First-principles data

| Formula | Symmetry | Method | Heat of formation [eV atom⁻¹] |
|---|---|---|---|
| KLaZr2O6 | I-42m | DFT (LDA) | -3.56 |